{"compound": "K3TiF6", "space_group": "P-1", "method": "r2SCAN+U", "electron density of states mass [m_e]": 23, "effective density of conduction states at 300 K [per cm³]": 2.8e+21, "distance to the next conduction band of its spin [eV]": 0.00, "distance to the conduction bottom of the other spin [eV]": 0.64, "hole density of states mass [m_e]": 22, "effective density of valence states at 300 K [per cm³]": 2.7e+21}
{"compound": "Y4GaSb", "space_group": "C2/c", "method": "r2SCAN", "resistivity times mean free path along worst axis [×10⁻¹⁶ Ω m²]": 57.9, "spin polarisation of current [%]": 9}